formula  system  functional  remark  result
an extra Mo atom in amorphous Ru46W28N26  relaxed from the largest voids, mean over sites  PBEsol on r²SCAN geometries  the same calculation in r2SCAN missed its lab check; a learned potential made the glass; other atoms move most in some hops; some hops don't start from their lowest state; single hops understate the barrier to diffusion  barrier of the easiest single hop 1.20 eV; solution energy at the easiest hop's saddle (against bulk Mo) 1.23 eV
gaseous Ge(NMe2)3(OH)  -  PBE0-D3(BJ)  -  shortest Ge-N distance (centre to ligand) 1.812 Å; longest Ge-N distance (centre to ligand) 1.829 Å; Ge-O distance (centre to ligand) 1.780 Å; intrinsic atomic orbital charge on the central Ge 1.40 e; Bader charge on the central Ge 2.27 e